tetragonal Li2BeCl4 in I-42m, tetragonal
functional: HSE06
theoretical smallest direct gap: 7.666 eV
shear modulus (Hill average): 8.28 GPa
Young's modulus (Hill average): 21.60 GPa
elastic constant C11: 25.23 GPa
elastic constant C12: 11.02 GPa
elastic constant C13: 17.06 GPa